Computed values

- bare Cu(100) slab, surface Cu atom (bonded to H and 8 Cu, and to Si of the adsorbate; 0.1 Å above the adsorbate-free surface's top heavy atom) beside reacted SiH2I2 (split into SiH2 (on Cu) and 2 × I (on Cu)), adsorbate coverage of 0.99 per nm²: r2SCAN ΔSCF on r2SCAN+rVV10 geometries (remark: its lab check passed, but had no case like this; other products may be lower) E_B(Cu 2p3/2) (E_F = 0, calibrated to one experimental line) 933.07 eV, E_B(Cu 2p3/2) − E_B(substrate Cu 2p3/2) 0.27 eV, initial-state component of the Cu 2p3/2 binding energy shift with respect to the substrate line 0.32 eV, screening component of the substrate-referenced copper 2p3/2 binding-energy shift -0.05 eV